First-principles data

| Crystal | System | Theory | Remark | EB(Ta 4f7/2) (EF = 0, calibrated to one experimental line) [eV] | EB(Ta 4f7/2) − EB(substrate Ta 4f7/2) [eV] | Initial-state Ta 4f7/2 chemical shift referenced to the substrate signal [eV] | Ta 4f7/2 final-state shift vs. the substrate line [eV] |
|---|---|---|---|---|---|---|---|
| clean Ta(110) | surface Ta atom (bonded to 10 Ta, and to 2 Cl and Mo of the adsorbate; 0.1 Å above the adsorbate-free surface's top heavy atom; one of 2 alike) beside intact adsorbed MoCl5, surface coverage 0.81 nm⁻² | r2SCAN ΔSCF on r2SCAN+rVV10 geometries | its lab check passed, but had no case like this; at best metastable, as a reacted form is lower | 22.33 | 0.76 | 0.85 | -0.09 |